Simulation summary

With rev-vdW-DF2, we obtain for a single O-for-Si substitution 0.7 Å under the mixed Si–Ti termination of TiSi(210) (axes b < c < a, O relaxes off the site) (remark: this method missed its lab check on pure metals) a substitution energy (O taken from gaseous H2O minus H2, Si returned to solid Si) of 0.04 eV and a segregation energy (from the like site 5.0 Å deep, negative if this site is favored) of -0.39 eV.

With harmonic transition-state theory on RPBE//rev-vdW-DF2, we obtain for the dissociation step *Rh(CH₂CHCH₂)(CO) → *Rh(CO) + *CH₂CHCH₂ on the (110) facet of RhAl terminated by both Al and Rh (remark: close to its periodic image, so may depend on the cell's size) a log10 of the forward rate constant in s⁻¹ (200 °C) of -0.7, a log10 of the forward rate constant in s⁻¹ (300 °C) of 1.6, a log10 of the forward rate constant in s⁻¹ (400 °C) of 3.2 and a log10 of the backward rate constant in s⁻¹ (300 °C, per site at unit coverages) of 5.8.

Calculations on a Cl atom (bonded to Mo, and to Hf of the surface) of intact adsorbed MoO2Cl2 on fluorinated monoclinic HfO2(001), with 7.6 bridging F per nm² (coverage 0.95 per nm²) with r²SCAN ΔSCF on r²SCAN+rVV10 geometries (remark: not checked against measurements; one of several forms of this termination; the surface is metastable, as it has a lower form; partly dissociated, with a bond stretched by over 18%) yield a core-level Cl 2p3/2 binding-energy shift (relative to Cl bonded to Mo in gaseous MoO2Cl2) of -2.13 eV, an initial-state part of the Cl 2p3/2 shift (relative to Cl bonded to Mo in gaseous MoO2Cl2) of -0.91 eV and a final-state (screening) part of the Cl 2p3/2 shift (relative to Cl bonded to Mo in gaseous MoO2Cl2) of -1.22 eV.

With r²SCAN-D4//ωB97X-D3(BJ), we obtain for the vapor-phase oxidative addition (OA) step RhCl(CO)₂ + SiH₂Cl₂ → Rh(SiH₂Cl)Cl₂(CO)₂ (remark: the same calculation in ωB97M-V missed its lab check on transition metals' reaction enthalpies) a reaction enthalpy at 298 K of -44.9 kJ/mol.

Calculations on ZnO in the B4 (wurtzite) structure ((0001) film at -2% biaxial strain, single domain) with DFT (PBEsol) (remark: not checked against measurements) yield a piezoelectric constant e33 of 1.03 C/m², a piezoelectric constant e31 of -0.81 C/m², a piezoelectric constant e15 of -0.58 C/m² and a piezoelectric constant e31,f of a clamped film of -1.29 C/m².

Calculations on the bond scission of adsorbed CH₃OH that gives CH₃* and OH* on the Si-terminated (110) surface of Mo₃Si with harmonic transition-state theory on RPBE//rev-vdW-DF2 yield a log10 of the forward rate constant in s⁻¹ (200 °C) of -0.8, a log10 of the forward rate constant in s⁻¹ (300 °C) of 1.7, a log10 of the forward rate constant in s⁻¹ (400 °C) of 3.4, a log10 of the backward rate constant in s⁻¹ (300 °C, per site at unit coverages) of -10.8 and a log10 of the reaction probability per collision from the gas (300 °C) of -14.0.

With PBE0-D3(BJ)//ωB97X-D3(BJ), we obtain for gas-phase negative ion formation via e⁻ + ZnCl(NiPr₂) → Zn(NiPr₂) + Cl⁻ (remark: not checked against measurements) a thermochemical threshold energy at 0 K of 1.11 eV.

With rev-vdW-DF2, we obtain for the dissociation of adsorbed Rh(CO) into adsorbed Rh and adsorbed CO on the Rh(111) surface at an initial oxygen coverage of 7.9 atoms/nm² (1.01 nm² cell) (remark: this method puts whole depositions too far uphill; the layer rearranges into a higher form than its reference, and a lower one may exist; the search may have missed a lower arrangement of the layer) a reaction energy (each species adsorbed separately) of -0.07 eV.

With r²SCAN+rVV10, we obtain for the reaction Ru(tmm)(CO)3 → Ru(tmm)(CO)2* + CO (Ru(tmm)(CO)3 = tricarbonyl(trimethylenemethane)ruthenium) at a full inhibitor layer of acetic acid (bound by AcOH + OH* → C2H3O2* + H2O; 3.4 per nm²), less one molecule per cell, on amorphous WO3 with 4.1 OH per nm² (a model of tungsten's native oxide) (1.46 nm² cell) (remark: not checked against measurements; from a constrained structure, not a true saddle; one patch of a glass that a learned potential made) a transition-state energy (relative to the separated reactants) of 1.02 eV, an activation barrier (from the adsorbed state) of 1.80 eV and a shift of the transition-state energy by the inhibitor (inhibited less uninhibited surface, each at its best site) of 0.08 eV.

With ωB97M-V//r²SCAN+rVV10, we obtain for the reaction SiH2(g) + H* → SiH3* (insertion in a surface bond) at a surface C atom on H-saturated 4H-SiC(000-1) (0.98 nm² cell) (remark: not checked against measurements) an activation barrier (from the adsorbed state) of 0.68 eV and a reverse barrier of 3.16 eV.

With harmonic transition-state theory on optB88-vdW//rev-vdW-DF2, we obtain for CH₃OH* + F* -> CH₃O* + HF* on Mo (111) (remark: the same calculation in rev-vdW-DF2 missed its lab check on barriers; a lower minimum lies just before the saddle) a log10 of the forward rate constant in s⁻¹ (200 °C, per site at unit coverages) of 8.4, a log10 of the forward rate constant in s⁻¹ (300 °C, per site at unit coverages) of 9.1 and a log10 of the forward rate constant in s⁻¹ (400 °C, per site at unit coverages) of 9.6.

Calculations on the decomposition of surface-bound CH₃CO to surface-bound CH₂CO and hydrogen adatom on Ru(10-15) with harmonic transition-state theory on optB88-vdW//rev-vdW-DF2 (remark: the same calculation in rev-vdW-DF2 missed its lab check on barriers) yield a log10 of the forward rate constant in s⁻¹ (200 °C) of 8.4, a log10 of the forward rate constant in s⁻¹ (300 °C) of 9.1, a log10 of the forward rate constant in s⁻¹ (400 °C) of 9.6 and a log10 of the backward rate constant in s⁻¹ (300 °C, per site at unit coverages) of 6.8.

With r²SCAN+rVV10, we obtain for a stack of MoS2, WS2 and WS2 (bottom to top) in AbA BcB CaC stacking (sites lettered from the bottom, anions in capitals, strained to a common lattice) (remark: not checked against measurements) a share of the conduction band minimum on layer 2 from the bottom of 0.00 % and a share of the conduction band minimum on layer 3 from the bottom of 0.00 %.

With transition-state theory on r²SCAN+rVV10, we obtain for the reaction SiH3CH3(g) → SiH2CH3* + H* (dissociative adsorption) at the two atoms of one dimer (bare Si and bare Si) on adsorbate-free Si(001)-2×1 with one As atom on the nearest crystallographically similar top site not bonded to the site (2.36 nm² cell) (remark: this method missed its lab check on barriers) a log10 of the rate of crossing the barrier in s⁻¹ (from the gas at 1 Torr, per free site, 400 °C) of 3.3, a log10 of the rate of crossing the barrier in s⁻¹ (from the gas at 1 Torr, per free site, 600 °C) of 3.0, a log10 of the rate of crossing the barrier in s⁻¹ (from the gas at 1 Torr, per free site, 800 °C) of 2.9, a log10 of the rate of crossing the barrier in s⁻¹ (from the gas at 1 Torr, per free site, 1000 °C) of 2.8, a log10 of the rate constant of crossing the barrier in s⁻¹ (from the adsorbed state, 400 °C) of 10.3 and a log10 of the rate constant of crossing the barrier in s⁻¹ (from the adsorbed state, 600 °C) of 10.7.

With r²SCAN+rVV10, we obtain for one In atom on a free-standing pristine MoSe₂ monolayer with the trigonal prismatic 1H structure (where it lands) (remark: this method missed its lab check) a distance from the sheet's mid-plane of 3.87 Å.

With a collision-limit estimate on ωB97M(2)//PBE0-D3(BJ), we obtain for the gas-phase reaction SiF3I → SiF3 + I (remark: not checked against measurements) a log10 of an upper bound on the high-pressure rate constant in s⁻¹ (200 °C) of -19.6, a log10 of an upper bound on the high-pressure rate constant in s⁻¹ (300 °C) of -13.3 and a log10 of an upper bound on the high-pressure rate constant in s⁻¹ (400 °C) of -8.8.

Calculations on TaBr₅ on the bare copper (111) surface (coverage 1.14 per nm², intact) with r²SCAN+rVV10 yield a net Bader charge on the adsorbate of -0.51 e and a work function change on adsorption of 0.25 eV.

Calculations on an unsupported (001) nanosheet comprising 8 cationic layers of t-ZrO₂ (P42/nmc) (indexed on a 3.6 × 3.6 × 5.2 Å cell, with 2 H2O taken up on each face per 26 Å² cell) with LDA on r²SCAN+rVV10 geometries (remark: the same calculation in r2SCAN+rVV10 missed its lab check; it may have no barrier to the lower form; only metastable) yield a surface energy (mean of both faces, relative to the crystal and free H2O at 0 K) of -0.27 J/m2 and an energy change from the bare film (per H2O taken up, negative if favorable) of -1.562 eV.

Calculations on the reaction MoCl5 → MoCl4* + Cl* at a full inhibitor layer of acetic acid (bound by AcOH + OH* → C2H3O2* + H2O; 3.9 per nm²) on amorphous Ta2O5 with 4.7 OH per nm² (1.27 nm² cell, gas at 10 Pa) with transition-state theory on optB88-vdW//r²SCAN+rVV10 (remark: not checked against measurements; a lower path may exist; from a constrained structure, not a true saddle; one patch of a glass that a learned potential made; the reference layer relaxed to a lower form; the slab has a lower form; the top may be a constrained point on the way into the layer; with estimated vibrations) yield a log10 of the rate constant of the reaction from the adsorbed state in s⁻¹ (400 °C) of 2.9.

Calculations on the bond-breaking step that turns adsorbed Ti(NH₃)Br₄ into adsorbed Ti(NH₂)Br₄ plus hydrogen adatom on N/Ti-terminated TiN(100) with harmonic transition-state theory on optB88-vdW//rev-vdW-DF2 (remark: the same calculation in rev-vdW-DF2 missed its lab check on barriers; a much lower path may exist) yield a log10 of the forward rate constant in s⁻¹ (200 °C) of -4.5, a log10 of the forward rate constant in s⁻¹ (300 °C) of -1.6, a log10 of the forward rate constant in s⁻¹ (400 °C) of 0.4 and a log10 of the backward rate constant in s⁻¹ (300 °C, per site at unit coverages) of 4.1.

Calculations on the reaction InH2* + F* → In vacancy + InH2F(g) at a top In atom (originally bonded to 6 F) on InF3(01-12) (1.17 nm² cell) with rev-vdW-DF2//r²SCAN+rVV10 (remark: not checked against measurements; a state may be metastable) yield a desorption energy of the etch product of 2.99 eV.

With r2SCAN meta-GGA, we obtain for a Ga atom (neighbours O at 1.84, 1.86, 1.86 and 1.87 Å; nearest metal Zn at 3.00 Å; 4.69 Å from the defect) at an O vacancy (charge +1; the missing O was bonded to 1 Ga and 2 Zn; nearest metals Zn at 1.5 Å, Zn at 1.8 Å, Ga at 2.9 Å, Zn at 3.0 Å and Zn at 3.5 Å) in amorphous Ga-Zn oxide (Ga:Zn = 1:5) (remark: a learned potential made the glass; it may ionize in a larger cell; this form is never the stable one in HSE06) a net s spin on the atom (in its PAW sphere) of 0.009 electrons, a net p spin on the atom (in its PAW sphere) of 0.009 electrons and a net d spin on the atom (in its PAW sphere) of 0.001 electrons.

Calculations on the reaction N2H4* + F* → NH2NH* + HF* on Ir(111) precovered with 11.6 F per nm² (1.03 nm² cell) with r²SCAN+rVV10//rev-vdW-DF2 (remark: the same calculation in rev-vdW-DF2 missed its lab check on clean surfaces' barriers; a lower minimum lies just before the saddle) yield an activation barrier from the separately adsorbed reactants of 0.66 eV.

Calculations on the carbon-depositing step CHC* → CH* + C* on mixed aluminum/iridium-terminated IrAl(110) with optB88-vdW//rev-vdW-DF2 (remark: not checked against measurements) yield a reaction energy (each species adsorbed separately) of 1.03 eV.

Calculations on the band of the C-H stretch of CH3 bonded to N (the highest in wavenumber of 3 such; one mode per cell) at the reacting site after the step N-H* + Hf(NEtMe)4 → N-Hf(NEtMe)3* + HNEtMe on (NH₂ + H)/AlN(10-10) at full coverage (one NH₂ atop each surface Al, one H atop each surface N) (0.9 nm² cell) with rev-vdW-DF2 (remark: the product may have lower forms) yield a mean length of the stretching bonds of 1.096 Å.

Calculations on (10-11)-oriented, silicon-terminated hexagonal MoSi₂ with an atomic molybdenum overlayer (1.07 nm² cell) with rev-vdW-DF2 (remark: not checked against measurements; the surface itself rearranges; lies above a mixture of thinner and denser layers in rev-vdW-DF2) yield a mean formation energy per adsorbate (3.7 per nm², against Mo(s)) of 0.86 eV and a mean formation energy per adsorbate (5.6 per nm², against Mo(s)) of 0.78 eV.

Calculations on a C atom (bonded to H and C, and to Si and Co of the surface; one of 2 alike) of intact adsorbed C2H2 on clean CoSi₂(111) surface with Si–Co–Si trilayer termination (coverage 0.91 per nm²) with RPBE ΔSCF on r²SCAN+rVV10 geometries (remark: not checked against measurements) yield a core-level C 1s binding-energy shift (relative to C bonded to H and C in gaseous C2H2, after adding the adsorbate-free surface's work function) of -2.85 eV.

Calculations on a surface Al atom (bonded to 6 Ru and 4 Al, and to Ta of the adsorbate; level with the adsorbate-free surface's top heavy atom; one of 2 alike) beside reacted TaCl5 (split into Cl4Ta (on Al and Ru) and Cl (on Al and Ru)) on clean RuAl(110) surface (coverage 1.00 per nm²) with PBEsol ΔSCF on r²SCAN+rVV10 geometries (remark: its lab check passed, but had no case like this; other products may be lower) yield a core-level Al 2p3/2 binding-energy shift (relative to the substrate's own line) of 0.31 eV.

Calculations on a freestanding (110) thin film (t = 0.72 nm) of scandium trialuminide (Al₃Sc) [Pm-3m, #221] (5 atomic layers, both faces Al-terminated, with 4.2 Cl atoms/nm² adsorbed in an ordered layer on the top face) with r2SCAN meta-GGA (remark: this method missed its lab check on elements' work functions) yield a work function (mean of the top and bottom faces) of 4.22 eV.

With CCSD(T)//PBE0-D3(BJ), we obtain for the gas-phase reaction Ti2F8 → 2 TiF4 (remark: not checked against measurements) a dissociation enthalpy at 298 K of 47.5 kJ/mol.

With PBE0-D3(BJ)//ωB97X-D3(BJ), we obtain for the gas-phase dissociation SnHI → SnH + I (remark: not checked against measurements) a bond dissociation energy at 0 K of 2.75 eV.

Calculations on the gas-phase reaction Hf(MeCp)2(CH3)2 + B(OH)(OSiH3)2 → Hf(OB(OSiH3)2)(MeCp)(CH3)2 + MeCpH (second reactant: a molecular model of boron's hydroxyl; surface modeled: silica; MeCpH: 1-methylcyclopentadiene) with transition-state theory with Eckart tunneling on ωB97M-V//ωB97X-D3(BJ) (remark: not checked against measurements; part of the path wasn't followed, so the barrier may be higher) yield a log10 of the rate constant in cm³ molecule⁻¹ s⁻¹ (100 °C, high-pressure limit) of -27.0, a log10 of the rate constant in cm³ molecule⁻¹ s⁻¹ (200 °C, high-pressure limit) of -24.8, a log10 of the rate constant in cm³ molecule⁻¹ s⁻¹ (300 °C, high-pressure limit) of -23.4 and a log10 of the rate constant in cm³ molecule⁻¹ s⁻¹ (400 °C, high-pressure limit) of -22.3.